Simulation summary

Task: estimate the rMS-RPBEl result for ZrMoZn4 [F-43m] (+1% biaxial strain in the (111) plane, other dimensions held).
Answer: density of states within about 0.2 eV of the Fermi energy 0.469 states/eV per atom, E(ε) − E(0) 1.678 meV per atom and avg. in-plane stress (+ = tension) 3.064 GPa

Q: What does GGA-PBEsol give for Ca2PtAuN [P4/mmm]?
A: The density of states within about 0.2 eV of the Fermi energy is 0.413 states/eV per atom, the G_VRH is 44.15 GPa, the E_VRH is 113.3 GPa, the elastic constant C11 is 129.3 GPa, the elastic constant C12 is 25.88 GPa and the elastic constant C13 is 61.64 GPa.

Q: What does LDA give for Mo2C [P-3m1]?
A: The density of states within about 0.2 eV of the Fermi energy is 0.487 states/eV per atom and the average Fermi velocity is 6.236 10⁵ m/s.

Task: estimate the GGA-PBEsol result for AlNi [R-3m].
Answer: density of states within about 0.2 eV of the Fermi energy 0.401 states/eV per atom and average Fermi velocity 6.284 10⁵ m/s

Task: estimate the MS0 result for Cd4SnS5 [I4/mmm].
Answer: density of states within about 0.2 eV of the Fermi energy 0.086 states/eV per atom

Task: estimate the r²SCAN result for TaAl4 [R-3m].
Answer: density of states within about 0.2 eV of the Fermi energy 0.438 states/eV per atom, ħω_p (directional average) 6.715 eV, intraband plasma frequency ωp (E ∥ ab) 7.733 eV, free-carrier plasma energy in the c direction 3.963 eV, orientation-averaged ρλ product 9.553 10⁻¹⁶ Ω m² and ρλ perpendicular to the c-axis 7.455 10⁻¹⁶ Ω m²

Q: What does PBEsol+SOC give for Ni4Ag [R-3m]?
A: The density of states within about 0.2 eV of the Fermi energy is 1.498 states/eV per atom, the maximum spin magnetic moment on a single atom is 0.653 μ_B and the maximum on-site orbital magnetic moment (absolute value) is 0.054 μ_B.

Q: What does r²SCAN give for CaCu4Sb2 [R-3m]?
A: The density of states within about 0.2 eV of the Fermi energy is 0.250 states/eV per atom.

Task: estimate the SCAN result for ordered PdIn0.5Ga0.5 [Fm-3m] (lattice fixed to that of Pd2InAl).
Answer: density of states within about 0.2 eV of the Fermi energy 0.359 states/eV per atom and average Fermi velocity 9.501 10⁵ m/s

Q: What does r²SCAN+SOC give for T′-La2CuO4 ((100)-plane biaxial strain: -0.75%)?
A: The density of states within about 0.2 eV of the Fermi energy is 0.110 states/eV per atom, the E(ε) − E(0) is 0.953 meV per atom and the avg. in-plane stress (+ = tension) is -1.599 GPa.

Q: What does WC give for Ta2MoN3 [R32] (under uniaxial strain of +2% in the [0001] direction, other dimensions fixed)?
A: The density of states within about 0.2 eV of the Fermi energy is 0.407 states/eV per atom.

Q: What does r²SCAN+rVV10+SOC give for TiTaN [P4/nmm]?
A: The density of states within about 0.2 eV of the Fermi energy is 0.416 states/eV per atom.

Task: estimate the vdW-DF-cx result for BaPt2Ga2 [I4/mmm].
Answer: density of states within about 0.2 eV of the Fermi energy 0.552 states/eV per atom

Task: estimate the optPBE-vdW result for Nb2NiSi2 [Immm].
Answer: density of states within about 0.2 eV of the Fermi energy 0.308 states/eV per atom

Task: estimate the GGA-PBEsol result for LaAuGe [P-6m2].
Answer: density of states within about 0.2 eV of the Fermi energy 0.710 states/eV per atom and average Fermi velocity 3.139 10⁵ m/s

Task: estimate the TPSS result for Hf8CN [Fm-3m].
Answer: density of states within about 0.2 eV of the Fermi energy 1.094 states/eV per atom

Q: What does LDA give for MgTa2Zr [P4mm]?
A: The density of states within about 0.2 eV of the Fermi energy is 0.971 states/eV per atom.

Task: estimate the OFR2 result for LiNi2Sb [Fm-3m].
Answer: density of states within about 0.2 eV of the Fermi energy 0.559 states/eV per atom and average Fermi velocity 5.590 10⁵ m/s

Task: estimate the HSE result for Ba2PtAu [Amm2] (at 6 GPa).
Answer: density of states within about 0.2 eV of the Fermi energy 0.504 states/eV per atom and average Fermi velocity 5.459 10⁵ m/s

Task: estimate the LDA result for TiW2NbC2 [Pm] (lattice fixed to that of TiTa2NbC2).
Answer: density of states within about 0.2 eV of the Fermi energy 0.389 states/eV per atom

Task: estimate the r²SCAN+SOC result for NbO [R-3m].
Answer: density of states within about 0.2 eV of the Fermi energy 0.436 states/eV per atom and average Fermi velocity 7.603 10⁵ m/s

Q: What does LDA give for WRuIrCo [Pmmm]?
A: The density of states within about 0.2 eV of the Fermi energy is 0.527 states/eV per atom and the average Fermi velocity is 4.819 10⁵ m/s.

Q: What does BEEF-vdW give for SbB3As4 [P-4m2]?
A: The density of states within about 0.2 eV of the Fermi energy is 0.225 states/eV per atom.

Task: estimate the GGA-PBEsol result for ordered Sn0.375Ge0.625 [Cm] ((001)-plane biaxial strain: +2%).
Answer: density of states within about 0.2 eV of the Fermi energy 0.085 states/eV per atom, E(ε) − E(0) 6.774 meV per atom and avg. in-plane stress (+ = tension) 1.948 GPa

Q: What does GGA-PBEsol give for PtCu [Pmmn]?
A: The density of states within about 0.2 eV of the Fermi energy is 0.875 states/eV per atom, the average Fermi velocity is 3.477 10⁵ m/s, the G_VRH is 61.28 GPa, the E_VRH is 168.5 GPa, the Poisson's ratio from the Hill-averaged bulk and shear moduli is 0.375 and the polycrystalline longitudinal sound velocity is 4.365 km/s.

Task: estimate the r²SCAN result for Mg2LuAs2 [P-3m1] (lattice fixed to that of Mg2LaAs2).
Answer: density of states within about 0.2 eV of the Fermi energy 0.387 states/eV per atom

Task: estimate the MS2 result for Ca2Cu3Si [R-3m].
Answer: density of states within about 0.2 eV of the Fermi energy 0.449 states/eV per atom

Q: What does LDA give for ScHfN2 [R-3m]?
A: The density of states within about 0.2 eV of the Fermi energy is 0.230 states/eV per atom and the average Fermi velocity is 8.547 10⁵ m/s.

Q: What does optB86b-vdW give for BaInN [P4/nmm]?
A: The density of states within about 0.2 eV of the Fermi energy is 0.279 states/eV per atom.

Q: What does LDA (VWN) give for MnRh2Al3 [P4/mmm]?
A: The density of states within about 0.2 eV of the Fermi energy is 0.378 states/eV per atom, the spin polarisation near the Fermi level is -7.96 % and the maximum spin magnetic moment on a single atom is 2.190 μ_B.

Task: estimate the HISS result for ZrTiGe [P-62m].
Answer: density of states within about 0.2 eV of the Fermi energy 0.412 states/eV per atom

Task: estimate the r²SCAN result for NiNb [P21/m] (on the lattice of NiHf).
Answer: density of states within about 0.2 eV of the Fermi energy 1.081 states/eV per atom and average Fermi velocity 1.999 10⁵ m/s